Simulation summary

According to DFT-r2SCAN, SrAl$_{3}$Si (strontium aluminum silicide) (I4mm) has a r2SCAN electron-phonon resistivity at 300 K in the lowest-resistivity direction, including any SOC correction of 15.76 μΩ cm. According to DFT-r2SCAN, ordered Zr$_{0.5}$Ti$_{0.5}$As (P6$_{3}$mc) has a r2SCAN electron-phonon resistivity at 300 K in the lowest-resistivity direction, including any SOC correction of 36.91 μΩ cm. At the DFT-r2SCAN level, the Zr-Mo-Al compound ZrMoAl (Amm2) shows a r2SCAN electron-phonon resistivity at 300 K in the lowest-resistivity direction, including any SOC correction of 105.68 μΩ cm. At the DFT-r2SCAN level, ScTiN$_{2}$ (scandium titanium nitride) (R$\bar{3}$m) shows a r2SCAN electron-phonon resistivity at 300 K in the lowest-resistivity direction, including any SOC correction of 14.39 μΩ cm. At the DFT-r2SCAN level, ScRh3 (Pm-3m) shows a r2SCAN electron-phonon resistivity at 300 K in the lowest-resistivity direction, including any SOC correction of 14.06 μΩ cm. At the DFT-r2SCAN level, V$_{2}$C (vanadium carbide) (P$\bar{3}$m1) shows a r2SCAN electron-phonon resistivity at 300 K in the lowest-resistivity direction, including any SOC correction of 21.23 μΩ cm. According to DFT-r2SCAN, Sc3AlB4 (Pmmm) has a r2SCAN electron-phonon resistivity at 300 K in the lowest-resistivity direction, including any SOC correction of 10.69 μΩ cm. At the DFT-r2SCAN level, Zr$_{3}$RhN (zirconium rhodium nitride) (Cmcm) shows a r2SCAN electron-phonon resistivity at 300 K in the lowest-resistivity direction, including any SOC correction of 31.48 μΩ cm. At the DFT-r2SCAN level, BaPd$_{2}$P$_{2}$ (barium palladium phosphide) (I4/mmm) shows a r2SCAN electron-phonon resistivity at 300 K in the lowest-resistivity direction, including any SOC correction of 48.00 μΩ cm. According to DFT-r2SCAN, Ti4ON (Fdd2) (spin-orbit: if heavy) has a r2SCAN electron-phonon resistivity at 300 K in the lowest-resistivity direction, including any SOC correction of 26.62 μΩ cm, a resistivity along the most resistive direction divided by that along the least resistive (r²SCAN, any spin-orbit correction included) of 2.83, a phonon-limited resistivity at 77 K from the Ziman formula (r2SCAN, including any spin-orbit correction) of 3.93 μΩ cm, a temperature coefficient of the phonon-limited resistivity at 300 K (r2SCAN, with any spin-orbit correction) of 0.423 % per K, a r2SCAN Drude scattering time τ of electrons at 300 K, including any SOC correction of 10.9 fs and a bare plasma frequency from the r2SCAN functional, after any correction for spin-orbit effects of 3.13 eV. According to DFT-r2SCAN, NaCu$_{3}$As$_{2}$ (sodium copper arsenide) (C2/m) has a r2SCAN electron-phonon resistivity at 300 K in the lowest-resistivity direction, including any SOC correction of 13.08 μΩ cm. At the DFT-r2SCAN level, Zn$_{3}$GaO$_{4}$ (zinc gallium oxide) (I$\bar{4}$2m) shows a r2SCAN electron-phonon resistivity at 300 K in the lowest-resistivity direction, including any SOC correction of 18.28 μΩ cm. At the DFT-r2SCAN level, Sc$_{4}$N$_{3}$ (scandium nitride) (R$\bar{3}$m) shows a r2SCAN electron-phonon resistivity at 300 K in the lowest-resistivity direction, including any SOC correction of 16.69 μΩ cm. According to DFT-r2SCAN, Sc$_{3}$Ti$_{2}$N$_{4}$ (scandium titanium nitride) (C2/m) has a r2SCAN electron-phonon resistivity at 300 K in the lowest-resistivity direction, including any SOC correction of 32.45 μΩ cm. According to DFT-r2SCAN, C49 TiSi$_{2}$ has a r2SCAN electron-phonon resistivity at 300 K in the lowest-resistivity direction, including any SOC correction of 13.06 μΩ cm. According to DFT-r2SCAN, Sc3CuO (Cmcm) has a r2SCAN electron-phonon resistivity at 300 K in the lowest-resistivity direction, including any SOC correction of 70.54 μΩ cm. According to DFT-r2SCAN, ZrNb$_{2}$C$_{2}$ (zirconium niobium carbide) (R$\bar{3}$m) (spin-orbit: if heavy) has a r2SCAN electron-phonon resistivity at 300 K in the lowest-resistivity direction, including any SOC correction of 16.99 μΩ cm, a resistivity along the most resistive direction divided by that along the least resistive (r²SCAN, any spin-orbit correction included) of 1.24, a phonon-limited resistivity at 77 K from the Ziman formula (r2SCAN, including any spin-orbit correction) of 1.54 μΩ cm, a temperature coefficient of the phonon-limited resistivity at 300 K (r2SCAN, with any spin-orbit correction) of 0.459 % per K, a r2SCAN Drude scattering time τ of electrons at 300 K, including any SOC correction of 20.2 fs and a bare plasma frequency from the r2SCAN functional, after any correction for spin-orbit effects of 3.65 eV. According to DFT-r2SCAN, MoN (molybdenum nitride) (P6$_{3}$/mmc) has a r2SCAN electron-phonon resistivity at 300 K in the lowest-resistivity direction, including any SOC correction of 14.03 μΩ cm. According to DFT-r2SCAN, the Y-Pd-Ga compound YPd$_{2}$Ga (Pnma) has a r2SCAN electron-phonon resistivity at 300 K in the lowest-resistivity direction, including any SOC correction of 30.37 μΩ cm. According to DFT-r2SCAN, Zr$_{2}$O (zirconium oxide) (P$\bar{3}$m1) has a r2SCAN electron-phonon resistivity at 300 K in the lowest-resistivity direction, including any SOC correction of 14.15 μΩ cm.